DFT results

According to r2SCAN, the (100) surface plane of monoclinic CsAu₂Sn₂ (space group C2/m, No. 12) (alternate slab termination) has a surface energy γ of 0.36 J m⁻².
At the VASP (PBEsol with hybrid band edges) level, beryllium-doped GaAs with a dopant concentration of 10^18.5 cm⁻³, annealed at 550 °C after growth at 550 °C, an anion share of 0.57 and a hydrogen partial pressure of 10^−1 bar shows a log10 of the p-type carrier density in 1/cm³ of 18.50, a common logarithm of the compensating charge per cubic centimetre of 13.67 and a chemical potential excess over saturation of -0.348 eV.
According to PET-OMat, on slabs that it relaxed and DFT didn't, rhombohedral BaTh₃Cu₂Ge₄ (space group R-3m, No. 166) has an average surface energy of the equilibrium crystal shape from slabs relaxed only with a machine-learning potential of 0.77 J m⁻², a Wulff area fraction of the predominant crystal form, from slabs optimized solely with a machine-learned interatomic potential of 74 %, an equilibrium crystal shape (ECS) flatness with MLFF-only slab relaxation of 1.54, an elongation of the equilibrium crystal shape from slabs relaxed only with a machine-learning interatomic potential of 1 and a sphericity Ψ of the Wulff construction from MLIP-relaxed slabs without DFT relaxation of 0.83.
According to VASP (PBEsol with hybrid band edges), zinc-doped GaP with a dopant concentration of 10^18.75 cm⁻³, annealed at 350 °C after growth at 850 °C, an anion share of 0.5 and a hydrogen partial pressure of 10^−3.5 bar has a log10 of the p-type carrier density in 1/cm³ of 18.63, an acceptor ionisation energy of 0.0451 eV, a common logarithm of the compensating charge per cubic centimetre of 16.85 and a chemical potential excess over saturation of -0.259 eV.